Simulation summary

At the GGA-PBEsol level, rhombohedral Ti2V2C3N in R-3m, No. 166 shows a heat of formation of -1.0 eV atom⁻¹.
According to PBEsol+D3(BJ), tetragonal Rb2Al3 in I4/mmm, No. 139 (remark: doubtful: it includes the strain energy of another functional's geometry) has a heat of formation of 0.1 eV atom⁻¹.